Computed values

| crystal | space group | case | theory | remark | smallest-magnitude principal component of A(²⁷Al) [MHz] | principal ²⁷Al hyperfine coupling of second-largest magnitude [MHz] | largest-magnitude principal value of the ²⁷Al hyperfine tensor [MHz] |
|---|---|---|---|---|---|---|---|
| wurtzite AlN | P63mc | C on N's site next to Ge on Al's site, charge -1, spin 1/2, about Cs symmetry, nucleus: Al with 4 N at 1.87 to 1.91 Å, 2.95 Å from the atom with the most spin, mean of 2 alike | HSE06 | this charge is never the stable one; the isotropic part lacks core polarization | -6.82 | -11.5 | -11.7 |